ordered In0.375Ga0.625Se (No. 8), 2D sheet, number of layers: 2 by PBE+D3 (remark: doubtful) => E_vac − E_VBM 5.4 eV